Computed values

At the r²SCAN level, a Ga atom (neighbours O at 1.83, 1.88, 1.91, 1.92 and 2.09 Å; nearest metal Ga at 2.80 Å; 4.61 Å from the defect) at an O vacancy (charge +1; the missing O was bonded to 3 Ga; nearest metals Ga at 1.9 Å, Ga at 2.3 Å, Ga at 2.5 Å, Ga at 2.7 Å and Ga at 2.9 Å) in amorphous Ga2O3 (remark: not checked against measurements; a learned potential made the glass; the structure isn't a minimum in HSE06; this method's Ga and In couplings were 30 to 70% too small in two measured radicals; the isotropic part lacks core polarization; this form is never the stable one in HSE06) shows a ⁶⁹Ga isotropic hyperfine coupling constant of 125 MHz, a smallest-magnitude principal value of the ⁶⁹Ga hyperfine tensor of 121 MHz, an intermediate-magnitude principal component of the gallium-69 hyperfine interaction of 121 MHz and a ⁶⁹Ga hyperfine tensor eigenvalue of greatest magnitude of 134 MHz.
At the HSE06 on r2SCAN geometries level, a Ga atom (neighbours O at 1.82, 1.91 and 1.96 Å; nearest metal Ga at 3.10 Å; 2.02 Å from the defect) with the most spin in its sphere at an O vacancy holding one H (charge 0; as H on metal; the missing O was bonded to 3 Ga; nearest metals Ga at 1.8 Å, Ga at 2.0 Å, Ga at 2.1 Å, Ga at 3.2 Å and Ga at 3.4 Å) in non-crystalline Ga-Zn oxide of metal composition Ga:Zn = 5:1 (remark: not checked against measurements; a learned potential made the glass; it may ionize in a larger cell; this method's Ga and In couplings were 30 to 70% too small in two measured radicals; the isotropic part lacks core polarization; this form is never the stable one in HSE06) shows a ⁶⁹Ga isotropic hyperfine coupling constant of 4748 MHz, a smallest-magnitude principal value of the ⁶⁹Ga hyperfine tensor of 4677 MHz, an intermediate-magnitude principal component of the gallium-69 hyperfine interaction of 4678 MHz and a ⁶⁹Ga hyperfine tensor eigenvalue of greatest magnitude of 4888 MHz.
According to HSE06 on r2SCAN geometries, a Ga atom (neighbours O at 1.81, 1.82 and 1.83 Å; H at 1.73 Å; nearest metal Zn at 3.15 Å; 1.73 Å from the defect) at an O vacancy holding two H (charge +1; as two H on metals; the missing O was bonded to 1 Ga and 2 Zn; nearest metals Zn at 1.8 Å, Ga at 2.2 Å, Zn at 2.5 Å, Zn at 3.3 Å and Ga at 3.7 Å) in amorphous InGaZnO4 with a low mass density of 5.53 g cm⁻³ (remark: a learned potential made the glass; the structure isn't a minimum in HSE06; this method's Ga and In couplings were 30 to 70% too small in two measured radicals; the isotropic part lacks core polarization; this form is never the stable one in HSE06) has a ⁶⁹Ga isotropic hyperfine coupling constant of -49.1 MHz, a smallest-magnitude principal value of the ⁶⁹Ga hyperfine tensor of -19.6 MHz, an intermediate-magnitude principal component of the gallium-69 hyperfine interaction of -63.4 MHz and a ⁶⁹Ga hyperfine tensor eigenvalue of greatest magnitude of -64.3 MHz.
At the HSE06 on r2SCAN geometries level, a Ga atom (neighbours O at 1.79, 1.89, 1.89 and 1.89 Å; nearest metal Ga at 2.84 Å; 4.25 Å from the defect) at an O vacancy (charge +1; the missing O was bonded to 3 Ga; nearest metals Ga at 1.8 Å, Ga at 1.9 Å, Ga at 2.7 Å, Ga at 3.4 Å and Zn at 3.4 Å) in amorphous Ga-Zn oxide (Ga:Zn = 2:1) (remark: not checked against measurements; a learned potential made the glass; this method's Ga and In couplings were 30 to 70% too small in two measured radicals; the isotropic part lacks core polarization; this form is never the stable one in HSE06) shows a ⁶⁹Ga isotropic hyperfine coupling constant of 81.0 MHz, a smallest-magnitude principal value of the ⁶⁹Ga hyperfine tensor of 78.0 MHz, an intermediate-magnitude principal component of the gallium-69 hyperfine interaction of 79.0 MHz and a ⁶⁹Ga hyperfine tensor eigenvalue of greatest magnitude of 87.0 MHz.
According to LAK on r2SCAN geometries, a Ga atom (neighbours O at 1.88, 1.89, 1.95, 1.99 and 2.00 Å; nearest metal Ga at 3.11 Å; 5.58 Å from the defect) at an O vacancy holding one H (charge 0; as H on metal; the missing O was bonded to 2 Ga and 1 Zn; nearest metals Zn at 1.9 Å, Ga at 1.9 Å, Ga at 2.3 Å, Zn at 3.3 Å and Ga at 3.3 Å) in non-crystalline Ga-Zn oxide of metal composition Ga:Zn = 1:1 (remark: not checked against measurements; a learned potential made the glass; the isotropic part lacks core polarization; this form is never the stable one in HSE06) has a ⁶⁹Ga isotropic hyperfine coupling constant of -18.0 MHz, a smallest-magnitude principal value of the ⁶⁹Ga hyperfine tensor of -17.6 MHz, an intermediate-magnitude principal component of the gallium-69 hyperfine interaction of -18.0 MHz and a ⁶⁹Ga hyperfine tensor eigenvalue of greatest magnitude of -18.6 MHz.